Calculated properties

Crystal	Symmetry	System	Method	Result	lab value
ThLu₃	No. 194	-	DFT (r2SCAN)	ρ 10.39 g/cm³; formation energy with respect to competing phases 47 meV/atom; cohesive energy Ec 4.69 eV per atom; DOS at the Fermi level 1.12 per eV per atom	-
AgZnGaSe3	Cc	-	DFT (r2SCAN)	ρ 5.50 g/cm³; formation energy with respect to competing phases 19 meV/atom; cohesive energy Ec 3.08 eV per atom	-
SrSn3Se4	R-3m	-	r2SCAN+rVV10	ρ 5.61 g/cm³; formation energy with respect to competing phases 63 meV/atom; cohesive energy Ec 3.76 eV per atom	-
tetragonal spinel Rh₂CuO₄	-	-	DFT (r2SCAN)	ρ 7.27 g/cm³; formation energy with respect to competing phases 19 meV/atom; cohesive energy Ec 4.59 eV per atom; DOS at the Fermi level 0.33 per eV per atom	-
Sc₃BiS₆	No. 15	-	r2SCAN+D4	ρ 3.87 g/cm³; formation energy with respect to competing phases 31 meV/atom	-
Ti₂SiN	No. 194	-	DFT (r2SCAN)	ρ 4.68 g/cm³; formation energy with respect to competing phases 59 meV/atom; cohesive energy Ec 6.01 eV per atom; DOS at the Fermi level 0.33 per eV per atom	-
CaGeF₆	No. 225	-	DFT (r2SCAN)	ρ 2.85 g/cm³; formation energy with respect to competing phases 7 meV/atom; cohesive energy Ec 4.70 eV per atom	-
CuHg2AlSe4	I-4	-	DFT (r2SCAN)	ρ 6.66 g/cm³; formation energy with respect to competing phases 1 meV/atom; cohesive energy Ec 2.82 eV per atom	-
ScCu₁₆La₇O₃₂	No. 5	-	hybrid DFT (HSE06)	ρ 6.43 g/cm³; formation energy with respect to competing phases 30 meV/atom	-
V₂₆Nb₁₃C₂₆O	No. 148	non-spin-polarized	DFT (r2SCAN)	ρ 6.54 g/cm³; cohesive energy Ec 6.75 eV per atom; DOS at the Fermi level 0.523 per eV per atom	-
Aurivillius-phase strontium bismuth tantalate	No. 36	-	DFT (r2SCAN)	ρ 8.66 g/cm³; formation energy with respect to competing phases -19 meV/atom; cohesive energy Ec 6.02 eV per atom	density 8.801 g/cm³ (from XRD lattice parameters)
Ti₇ZrRa₈O₂₄	No. 107	-	DFT (r2SCAN)	ρ 7.76 g/cm³; formation energy with respect to competing phases 8 meV/atom; cohesive energy Ec 6.27 eV per atom	-
Au₃Ca₂As	No. 69	-	DFT (r2SCAN)	ρ 9.15 g/cm³; formation energy with respect to competing phases 36 meV/atom; cohesive energy Ec 3.73 eV per atom; DOS at the Fermi level 0.33 per eV per atom	-
LaRh5P2	Immm	-	DFT (r2SCAN)	ρ 9.45 g/cm³; formation energy with respect to competing phases 1 meV/atom; cohesive energy Ec 5.66 eV per atom; DOS at the Fermi level 0.56 per eV per atom	-
Al₅Ni₂Ba	No. 71	-	DFT (r2SCAN)	ρ 4.43 g/cm³; formation energy with respect to competing phases 30 meV/atom; cohesive energy Ec 4.14 eV per atom; DOS at the Fermi level 0.31 per eV per atom	-
LiGeTe₂	No. 2	-	r2SCAN+rVV10	ρ 4.88 g/cm³; formation energy with respect to competing phases -9 meV/atom; cohesive energy Ec 3.14 eV per atom	LiGeTe2 (triclinic): density 4.9 g/cm³ (X-ray density)
Sn₂K₂Se₅	No. 15	-	r2SCAN+rVV10	ρ 4.42 g/cm³; formation energy with respect to competing phases -7 meV/atom; cohesive energy Ec 3.34 eV per atom	-
BiHf₄₈Mg₁₅N₁₆	No. 42	-	DFT (r2SCAN)	ρ 10.94 g/cm³; formation energy with respect to competing phases 101 meV/atom; cohesive energy Ec 5.87 eV per atom; DOS at the Fermi level 0.55 per eV per atom	-
Sc₆GeS₃	No. 12	-	DFT (r2SCAN)	ρ 3.52 g/cm³; formation energy with respect to competing phases 97 meV/atom; cohesive energy Ec 5.11 eV per atom; DOS at the Fermi level 0.63 per eV per atom	-
Be₂HgSe₃	No. 43	-	r2SCAN+rVV10	ρ 6.18 g/cm³; formation energy with respect to competing phases 51 meV/atom; cohesive energy Ec 3.42 eV per atom	-
Sn₂O₃ (tin sesquioxide)	No. 148	-	r2SCAN+rVV10	ρ 5.63 g/cm³; formation energy with respect to competing phases 81 meV/atom; cohesive energy Ec 4.73 eV per atom	-
Na2BaSi4	Ima2	-	DFT (r2SCAN)	ρ 2.68 g/cm³; formation energy with respect to competing phases -5 meV/atom; cohesive energy Ec 3.51 eV per atom	-
BeCd₄S₅	No. 82	-	DFT (r2SCAN)	ρ 4.54 g/cm³; formation energy with respect to competing phases 25 meV/atom; cohesive energy Ec 3.14 eV per atom	-
Sn₃NaSe₆	No. 11	-	DFT (r2SCAN)	ρ 5.19 g/cm³; formation energy with respect to competing phases 55 meV/atom; cohesive energy Ec 3.13 eV per atom; DOS at the Fermi level 0.28 per eV per atom	-